Simulation summary

[r2SCAN meta-GGA] PdNiCuIn (I-4m2): resistivity times mean free path, ρλ (in the basal plane) = 13.94 10⁻¹⁶ Ω m², resistivity times mean free path, ρλ (along c) = 7.065 10⁻¹⁶ Ω m²
[optPBE-vdW] Nb4Si3GeSe4 (#121): density of states within about 0.4 eV of the Fermi level = 0.457 states/eV per atom
[DFT (PBEsol)] ordered Sr0.5Ca0.5Te (#160): lowest optical phonon at the zone centre (negative if imaginary) = 78.79 cm⁻¹, mean lattice thermal conductivity at 300 K = 3.500 W/(m K), lattice thermal conductivity across the c axis at 300 K = 3.442 W/(m K), lattice thermal conductivity along the c axis at 300 K = 3.618 W/(m K), mean lattice thermal conductivity at 300 K with a single isotope of each element = 3.570 W/(m K)
[HSE06 hybrid DFT] ordered W0.5Mo0.5O3 (#160), at 4 GPa: lattice constant a = 5.340 Å, lattice constant c = 13.22 Å, density = 5.734 g/cm³, mean distance to the nearest neighbour = 1.756 Å, shortest distance from W to its first shell of neighbours = 1.763 Å, longest distance from W to its first shell of neighbours = 1.763 Å
[r2SCAN meta-GGA] TaRu3 (#139), in the WRu3 lattice: phonon-limited resistivity at 300 K = 15 μΩ cm
[revTPSS] CdZn4STe4 (#82) (remark: doubtful: it includes the strain energy of another functional's geometry): formation energy = -0.4 eV/atom
[DFT (PBEsol)] LaAgSb (#194): bulk modulus = 69 GPa
[r2SCAN meta-GGA] ordered Sc0.5Al0.5N (#166), -0.8% uniaxial strain parallel to [11-20]: energy relative to the unstrained cell = 0.870 meV/atom, uniaxial stress, positive in tension = -3.356 GPa
[r2SCAN+rVV10] HfZrPtS6 (P3m1): hole mass (harmonic mean over directions) = 1.004 m_e
[DFT (PBEsol)] La2Ag4ZnIn3 (Amm2): formation energy = -0.3 eV/atom
[r2SCAN meta-GGA] Cs2AgCl (#63): calculated band gap = 0.0 eV
[HSEsol] Na2AuBr (#225): calculated band gap = 1.5 eV
[r2SCAN meta-GGA] YPdCu2 (#225): density of states within about 0.4 eV of the Fermi level = 0.501 states/eV per atom
[GLLB-SC] Sr2CdSe2F2 (#115), in the Ba2CdSe2F2 lattice: calculated smallest direct gap = 3.096 eV
[r2SCAN+rVV10] ZrRuRhZn (#47): formation energy = -0.6 eV/atom
[HSE12s] MoIr (#123): lowest optical phonon at the zone centre (negative if imaginary) = 143.5 cm⁻¹